Calculated properties

Within PBEsol at r2SCAN's lattice, a Ge dopant on a Si site neighboring a C dopant on a Si site (Ge_Si–C_Si) in β-Si3N4 (defect charge -2, C1 point symmetry) (remark: further local modes may be missing) is found to have a mean distance from C to 3 N neighbours (for the defect's C) of 1.477 Å. A C atom (in CH3Ga; bonded to 3 H and Ga) of the adsorbed product of the step O-H* + O-GaMe2* → (O)2GaMe* + CH4 (earlier: GaMe3 binds at O-H and loses Me as CH4) on a-SiO2 with OH coverage of 4.1 nm⁻² (at a coverage of 0.69/nm²) was studied in r2SCAN ΔSCF on r2SCAN+rVV10 geometries (remark: its lab check passed, but had no case like this; one small patch, and a learned potential made the glass; the surface is metastable, as it has a lower form; the product may have lower forms), where its core-level C 1s binding energy (from the vacuum level of the adsorbate-free surface, calibrated to one measured line) equals 290.37 eV. A freestanding 0.65 nm (0001) film of Os (space group P6_3/mmc) (3 ML thick) was studied in RPBE on rescaled r2SCAN geometries (remark: this method missed its lab check on elements' work functions), where its work function equals 5.04 eV. Within r2SCAN meta-GGA, C on Al's site next to N on O's site in alpha-Al2O3 (space group R-3c) (charge 0, C1 symmetry, atom: the defect's C, with 1 N and 2 O as neighbours) is found to have a single-atom (Einstein) wavenumber (stiffest axis, with all other atoms held) of 1262 cm-1, a single-atom (Einstein) wavenumber (middle axis, with all other atoms held) of 1006 cm-1 and a single-atom (Einstein) wavenumber (softest axis, with all other atoms held) of 732 cm-1. a neutral N atom interacting with a neutral Cl atom in vacuum (lowest-energy state found, with respect to the isolated atoms) was studied in scalar-relativistic PBE0 (remark: not checked against measurements), where its interaction energy (0.8 Å apart) equals 68.18 eV, its interaction energy (0.9 Å apart) equals 36.39 eV, its interaction energy (1 Å apart) equals 18.17 eV, its interaction energy (1.1 Å apart) equals 7.924 eV, its interaction energy (1.2 Å apart) equals 2.271 eV and its interaction energy (1.3 Å apart) equals -0.749 eV. H in place of one Al atom 2.2 Å below the Al/Ir-terminated IrAl(110) surface (H sits at the side of the vacancy, whose formation is included) was studied in rev-vdW-DF2, where its height of H above the clean surface's top atoms equals -1.32 Å, its displacement of H from the lattice site equals 0.92 Å, its distance from H to the nearest Ir equals 1.76 Å, its Bader charge of H equals -0.05 e and its largest displacement of a host atom equals 0.12 Å. Within ωB97M-V//ωB97X-D3(BJ), the gas-phase abstraction reaction of TiF4 with SiCl3 to give TiF3 and SiCl3F (remark: this method missed its lab check on transition metals' reaction enthalpies) is found to have a reaction enthalpy at 298 K of -112.8 kJ/mol, a Gibbs energy of reaction at 100 °C and 1 bar of -115.2 kJ/mol, a Gibbs energy of reaction at 200 °C and 1 bar of -115.6 kJ/mol, a Gibbs energy of reaction at 300 °C and 1 bar of -116.0 kJ/mol and a Gibbs energy of reaction at 400 °C and 1 bar of -116.3 kJ/mol. an extra K atom in amorphous Al2SiO5 (charge +1, mean over cells) was studied in r2SCAN meta-GGA (remark: a learned potential made the glass), where its Bader charge of K (at the transition state of migration) equals 0.82 e, its net spin moment (at the transition state of migration) equals 0 μB, its distance from K to its nearest atom (at the transition state of migration) equals 2.35 Å and its strain energy of the glass (at the transition state of migration) equals 1.49 eV. Within ωB97M-V//ωB97X-D3(BJ), the gas-phase dissociation NiCl2(SMe2)⁻ → NiCl2⁻ + Me2S (remark: not checked against measurements) is found to have a dissociation energy at 0 K of 0.33 eV. Within ωB97X-D3(BJ), gaseous ZnMe(OMe)⁻ (doublet, anion of: methoxo(methyl)zinc) (remark: the ion is at best metastable) is found to have a Hirshfeld charge on the Zn atom of 0.03 e, a Hirshfeld charge on the methyl ligand of -0.43 e, a Hirshfeld charge on the methoxo ligand of -0.60 e, a Hirshfeld spin population on the Zn atom of 0.68, a Hirshfeld spin population on the methyl ligand of 0.17 and a Hirshfeld spin population on the methoxo ligand of 0.14. Within r2SCAN meta-GGA, an interstitially incorporated O2 molecule in amorphous InGaZnO4 prepared by melt quenching at 270 K/ps (next to a cavity, relaxed structure at charge 0: triplet-state O2, first O not metal-bound, second O bound to In at 2.52 Å, EF = EC, O2 gas reference) (remark: a learned potential made the glass; not checked against measurements, and a related check on crystals missed; without dispersion; one site in one model) is found to have a formation energy (charge 0) of 0.48 eV and a formation energy (charge -1) of 0.04 eV. NMe3 adsorbed on bare Ru(0001) (undissociated, 0.99 molecules/nm²) was studied in rev-vdW-DF2 (remark: the same calculation in r2SCAN+rVV10 missed its lab check), where its adsorption energy (negative if bound) equals -1.31 eV. An O atom (bonded to 2 In and 2 Zn; 2.86 Å from the defect) at an O vacancy holding one H (charge +1; as H on metal; the missing O was bonded to 3 In and 1 Ga; nearest metals Ga at 1.9 Å, In at 2.2 Å, In at 2.4 Å, In at 2.5 Å and Ga at 3.4 Å) in a-InGaZnO (In:Ga:Zn = 2:1:2) was studied in HSE06 on r2SCAN geometries (remark: such values missed their lab check; a learned potential made the glass), where its quadrupole coupling C_Q of ¹⁷O equals 2.80 MHz. Within transition-state theory on r2SCAN+rVV10, one Cl2 molecule in H-containing amorphous SiOCN (11 at.% H, simulated as Si40O40N18C10H14) (at the bottleneck of one simulation cell, in a ring of 8 Si, 1 C, 2 N and 5 O atoms, centered 2.14 Å from the nearest atom of the unperturbed glass, shortest contact Cl–H 2.41 Å) (remark: not checked against measurements; the glass is a bond-switching model; may hold only below about 10^4 Pa; for the intact gas, which may also react with the glass; uncertain by an order of magnitude or more; a real film may be far more permeable) is found to have a log10 of the permeability in mol/(m s Pa) (that cell's, dilute gas, 25 °C) of -26.1. Within r2SCAN meta-GGA, a Cr dopant on an Al site (Cr_Al) in wurtzite AlN is found to have a distance from the Cr atom to its nearest neighbour, N (charge +1) of 1.87 Å, a displacement of the Cr atom from the lattice site (charge +1) of 0.03 Å, a distance from the Cr atom to its nearest neighbour, N (charge 0) of 1.96 Å, a displacement of the Cr atom from the lattice site (charge 0) of 0.07 Å, a distance from the Cr atom to its nearest neighbour, N (charge -1) of 2.02 Å and a displacement of the Cr atom from the lattice site (charge -1) of 0.02 Å. Within r2SCAN + Landauer transport, the Ti-terminated C49 TiSi2(010) / 8 F atoms per nm² / Si2-terminated C49 TiSi2(010) junction (listed from the bottom up, close-packed rows parallel) (remark: this method missed its lab check on sharp joins of pure metals; an idealized interface) is found to have a specific resistance of 16.0 fΩ m², a mean electron reflection probability of 77.4 % and a Landauer conductance per area of 0.04847 ×10¹⁵ S/m². anatase-type TiO2 containing 1 oxygen vacancy and 2 Ti-site In for every 24 formula units (Pmm2 symmetry, lowest in energy of the configurations tested, relaxed at zero stress, axes as in ideal anatase (a ≤ b)) was studied in r2SCAN+rVV10 (remark: not checked against measurements; includes local shifts around the defects), where its mean polar displacement of Ti along a equals 0.000 Å, its mean polar displacement of Ti along b equals 0.000 Å, its mean polar displacement of Ti along c equals 0.009 Å and its ionic polarization from formal charges equals 1.3 μC/cm². Within r2SCAN+rVV10, a freestanding (110)-oriented rutile TiO2 (P42/mnm) film 4 cation layers thick (2 adsorbed NH3 per face in a 2×1 cell (38 Å²)) (remark: not checked against measurements; sensitive to the arrangement of H; the k-mesh can miss a band edge) is found to have an electron affinity (from the bulk band edge, mean of both faces) of 2.32 eV. Within PBEsol on HSE06 geometries, Ni on Hf's site in monoclinic HfO2 (space group P21/c) (charge 0, spin 1, about C1 symmetry, nucleus: Hf with 7 O at 2.03 to 2.21 Å, 4.11 Å from the atom with the most spin) (remark: hardly checked against measurements for such a metal; the ground state is unsure; not a gapped ground state in this method; the isotropic part lacks core polarization) is found to have an isotropic ¹⁷⁷Hf hyperfine coupling a of -4.82 MHz and an axial ¹⁷⁷Hf hyperfine coupling b (A∥ = a + 2b) of 0.28 MHz. Br in place of one Mo atom 4.0 Å below the stepped Mo(321) surface was studied in RPBE on rescaled rev-vdW-DF2 geometries (remark: the same calculation in rev-vdW-DF2 missed its lab check on pure metals), where its substitution energy (Br taken from gaseous HBr minus ½ H2, Mo returned to solid Mo) equals 4.24 eV. Within transition-state theory on optB88-vdW//r2SCAN+rVV10, the reaction O-H* + SiMe3(NMe2) → O-SiMe3* + HNMe2 (SiMe3(NMe2) = (dimethylamino)trimethylsilane) on (2×1)-reconstructed Si(100) with each dimer capped by one OH and one H (OH groups all on the same side of the row) (1.18 nm² surface unit cell, gas-phase pressure of 10 Pa) (remark: not checked against measurements) is found to have a Arrhenius activation energy of desorption of the gaseous product (250 °C) of 0.31 eV and a log10 of the rate constant of desorption of the gaseous product in s⁻¹ (250 °C) of 12.0. Within RPBE + transition-state theory with r2SCAN vibrations, a vacant Al site on the Al-terminated (001) facet of Ru2Al3 (structure type Os2Al3) (most stable termination, unreconstructed) (remark: the same calculation in r2SCAN missed its lab check on pure metals' adatoms; uses lower magnetic states in which it wasn't relaxed) is found to have a log10 of the defect's own diffusion coefficient in cm²/s at 300 °C of -13.7, a log10 of the surface mass-transport diffusivity δD in cm³/s at 100 °C (stoichiometric crystal) of -47.8, a log10 of the surface mass-transport diffusivity δD in cm³/s at 300 °C (stoichiometric crystal) of -34.3 and a log10 of the surface mass-transport diffusivity δD in cm³/s at 400 °C (stoichiometric crystal) of -30.5. gaseous Hf(OH)2 (name: dihydroxohafnium) was studied in ωB97M-V//ωB97X-D3(BJ) (remark: not checked against measurements), where its vertical ionization energy equals 7.08 eV, its adiabatic ionization energy equals 6.66 eV, its adiabatic electron affinity equals 0.10 eV and its anion vertical detachment energy equals 0.27 eV. Within transition-state theory on ωB97M(2)//PBE0-D3(BJ), the gas-phase reaction Al(OiPr)3 + NH3 → Al(NH2)(OiPr)2 + iPrOH (remark: not checked against measurements; the saddle lies below the separated products; the reactants first form a complex; the barrier from the reactants' complex may be much higher) is found to have a log10 of the rate per molecule in s⁻¹ under 100 Pa of the co-reactant (200 °C) of 4.9, a log10 of the rate per molecule in s⁻¹ under 100 Pa of the co-reactant (300 °C) of 4.8 and a log10 of the rate per molecule in s⁻¹ under 100 Pa of the co-reactant (400 °C) of 4.5.